| formula | symmetry | system | method | remark | result |
|---|---|---|---|---|---|
| Cs2TaOBr5 | I4mm | - | DFT (PBEsol) | - | orientationally averaged electronic relative permittivity εr,∞ 3.439; static refractive index n(0) averaged over directions 1.854; signed birefringence (nε − nω) -0.131 |
| YGaF6 | R-3 | - | r2SCAN meta-GGA | - | crystallographic density Dx 3.776 g/cm^3; mean nearest-neighbour distance 1.924 angstrom; lattice constant a 5.421 angstrom; c lattice constant 14.13 angstrom; mean distance d_avg of the 6 nearest atoms from the Y site 2.177 angstrom |
| MgGeSe2 | P-3m1, trigonal | - | optB88-vdW | - | effective mass of electrons 0.14 m_0 |
| D03 AlCu3 | - | -1% uniaxial strain along [001] | r2SCAN meta-GGA | without LO-TO splitting | highest optical phonon frequency at Γ 302 cm^-1 |
| HgMg3Se4 | R-3m, rhombohedral | - | HSE06 hybrid DFT | - | calculated energy gap 0.92 eV |
| Mg2GaSi | Amm2 | - | HSE06 hybrid DFT | - | N(E) within ~0.2 eV of EF 0.158 states/eV per atom; average electron speed at the Fermi level 10.32 10⁵ m/s |
| Nb2BaO6 | C2/m, monoclinic | - | MACE-MPA-0 (machine-learned potential) | - | arithmetic mean of the Voigt and Reuss shear moduli 35.67 GPa; E_VRH 92.59 GPa; νH 0.298; longitudinal wave speed cL in a polycrystal 5.120 km/s; transverse sound velocity vt of the polycrystalline aggregate 2.748 km/s; θD from elastic constants 359.8 K |
| CuRuZrSc | P4mm, tetragonal | - | DFT (PBEsol) | - | atomic volume 16.6 Å^3/atom |
| InSnRbBr6 | P312, trigonal | - | DFT (PBEsol) | - | heat of formation -1.16 eV/atom |
| TlBa2KI6 | R3, rhombohedral | - | PET-MAD-S 1.6 (machine-learned potential) | without LO-TO splitting | highest optical phonon frequency at Γ 107 cm^-1 |
| LaAcK2Se4 | P2/m, monoclinic | on the lattice of K2AcLaS4 | SOGGA | - | calculated energy gap 1.94 eV |
| ZnAlGa2Fe8 | P-1, triclinic | - | optB88-vdW | doubtful: it includes the strain energy of another functional's geometry | heat of formation -0.11 eV/atom |